Mg2Si (Fm-3m), +2.4% uniaxial strain along [001] by WC -> ΔE vs. the undeformed cell 4.087 meV/atom, stress along the uniaxial loading direction (positive for tension) 2.582 GPa
BaNa2S4Si (I-42m, #121) by SCAN -> E_form -1.6 eV atom⁻¹
BaNb2O6 (C2/m, #12), -1.6% strain applied along the [001] axis by SevenNet-l3i5 (machine-learned potential) -> ΔE vs. the undeformed cell 1.586 meV/atom, stress along the uniaxial loading direction (positive for tension) -1.979 GPa
Cl (Cmce, #64) by HSE06+BSE -> binding energy E_bind of the lowest momentum-direct exciton 3.357 eV, energy of the first bright exciton 3.342 eV
AlCoNbNi (F-43m, #216), -1% strain applied along the [111] axis by SevenNet-l3i5 (machine-learned potential) -> atomic volume 13 Å³ per atom
As2Ga2In5P5 (R3m, #160) by r2SCAN+D3(BJ)-ATM -> m_e* 0.07 m_0
L12 NiPt3 (Pm-3m, #221) by DFT-r2SCAN -> mass density 18.70 g/cm^3, average nearest-neighbor distance 2.724 Å, lattice constant a 3.852 Å, average distance from the Ni site to its 12 nearest neighbors 2.724 Å
Br4S3SeZn4 (P1, #1) by DFT-HSE06 -> computed minimum direct band gap 3.323 eV